Computed values

an O vacancy with added S near the interface of amorphous SiO2 on amorphous InGaZnO4, 0.8 Å into the amorphous InGaZnO4 from interface 1 | TASK (remark: one site in one model; a metastable level in HSE06; the same calculation in HSE06 missed its lab check) | Fermi level above the amorphous InGaZnO4 VBM at which charge states +2 and +1 have equal formation energy: 1.21 eV
O-deficient site (V_O) with added N close to the a-Al2O3/a-InGaZnO4 interface, a-InGaZnO4 side of interface 1, d = 1.5 Å | DFT-HSE06 (remark: one site in one model; the glass itself may hold the carrier; the passivant doesn't stay bonded at the defect; the defect moves or rebonds away from this site; its depth differs with its charge; this method missed its lab check) | Fermi level above the amorphous InGaZnO4 VBM at which charge states +4 and +2 have equal formation energy: 1.65 eV